Computed values

formula; system; method; remark; shortest edge of the pseudocubic cell [Å]; middle edge of the pseudocubic cell [Å]; longest edge of the pseudocubic cell [Å]
Ge-doped monoclinic Hf₀.₅Zr₀.₅O₂ (P21/c) with 6.25% of cation sites substituted; epitaxially strained to the (111) plane of the polar phase at +1% biaxial strain, in its own lowest-energy orientation, single Hf₁₅Zr₁₅Ge₂O₆₄ SQS; r2SCAN+rVV10; "not checked against measurements; the monoclinic phase is strongly distorted"; 5.066; 5.165; 5.408
antipolar Pbca polymorph of ZrO₂ co-substituted with lanthanum (6.25% of metal sites) and aluminum (6.25% of metal sites) and compensated by oxygen vacancies (3.12% of oxygen sites); relaxed lattice parameters and positions (zero stress), one Zr₂₈La₂Al₂O₆₂ SQS, no configurational averaging; DFT-PBEsol; not checked against measurements; 5.063; 5.111; 5.201
Al-doped m-ZrO₂ (P21/c), 6.25 cat% Al, with 1.56% compensating O vacancies; epitaxially strained to the (001) plane of the polar phase at +2% biaxial strain, in its own lowest-energy orientation, single Zr₃₀Al₂O₆₃ SQS; DFT-r2SCAN; not checked against measurements; 5.151; 5.155; 5.382
tetragonal (P42/nmc) Hf0.5Zr0.5O2 with Ba on 3.12% of the cation sites and compensating vacancies on 1.56% of the O sites; clamped to the polar phase's (001) plane at -1% biaxial strain, in its own lowest orientation, one quasi-random Zr16Hf15BaO63 cell; DFT (LDA); "not checked against measurements; the tetragonal cell is distorted, and is tetragonal only on average"; 4.949; 5.094; 5.165
P42/nmc tetragonal Hf₀.₅Zr₀.₅O₂ containing 9.38% germanium on the metal sites; relaxed lattice parameters and positions (zero stress), one Zr₁₅Hf₁₄Ge₃O₆₄ SQS, no configurational averaging; DFT-PBEsol; not checked against measurements; 5.038; 5.044; 5.190
antipolar orthorhombic (Pbca) ZrO2 with Si on 6.25% of the cation sites; clamped to the polar phase's (001) plane at -2% biaxial strain, in its own lowest orientation, one quasi-random Zr30Si2O64 cell; DFT-PBEsol; not checked against measurements; 4.938; 5.103; 5.184
antipolar orthorhombic (Pbca) Hf0.5Zr0.5O2 with Ge on 25% of the cation sites; stress-free, one quasi-random Hf12Zr12Ge8O64 cell; DFT (LDA); not checked against measurements; 4.933; 5.004; 5.130
tetragonal (P42/nmc) ZrO2 with La on 12.5% of the cation sites and compensating vacancies on 3.12% of the O sites, with the dopants filling adjacent cation planes in turn, normal to the polar phase's a axis; variable-cell relaxation to zero stress, Zr₂₈La₄O₆₂ supercell; DFT-HSE06; "not checked against measurements; the tetragonal cell is distorted, and is tetragonal only on average"; 5.157; 5.196; 5.208
Gd-substituted Pbca ZrO₂ (antipolar orthorhombic), Gd/(all cations) = 6.25%, compensating O vacancy site fraction = 1.56%; epitaxially strained to the (001) plane of the polar phase at -1% biaxial strain, in its own lowest-energy orientation, single Zr₃₀Gd₂O₆₃ SQS; DFT (LDA); not checked against measurements; 4.992; 5.091; 5.164
antipolar orthorhombic (Pbca) Hf0.5Zr0.5O2; clamped to the polar phase's (111) plane at -1% biaxial strain, in its own lowest orientation, one quasi-random Hf16Zr16O64 cell; DFT-PBEsol; not checked against measurements; 4.997; 5.041; 5.215
antipolar o-HfO₂ (Pbca) doped with 12.5 cat.% La and with F on 6.25% of the anion sites; relaxed lattice parameters and positions (zero stress), one Hf₂₈La₄O₆₀F₄ SQS, no configurational averaging; DFT-r2SCAN; not checked against measurements; 5.106; 5.168; 5.295
P42/nmc tetragonal Hf₀.₅Zr₀.₅O₂ containing 6.25% cerium on the metal sites; epitaxially strained to the (001) plane of the polar phase at 0% biaxial strain, in its own lowest-energy orientation, single Hf₁₅Zr₁₅Ce₂O₆₄ SQS; r2SCAN+rVV10; not checked against measurements; 5.067; 5.086; 5.270